alpha-cristobalite SiO2 (101) surface carrying 4.9 × 10¹⁴ single silanols/cm², loss peak (mostly the rock of CH3 bonded to N; the lower in wavenumber of 2 such) in the infrared difference spectrum (after less before, reacting groups only, field normal to the surface, 20 cm-1 line width) of the step O-Hf(C5H5)(NMe2)(OH)* + H2O → O-Hf(C5H5)(OH)2* + HNMe2 (earlier: HfCp(NMe2)3 binds at O-H and loses NMe2 as HNMe2, then H2O replaces the grafted group's NMe2 with OH, releasing HNMe2), 1.6 nm² per periodic cell by r2SCAN+rVV10 (remark: such values missed their lab check in r2SCAN+rVV10; the product may have lower forms) => harmonic frequency ω 1156 cm^-1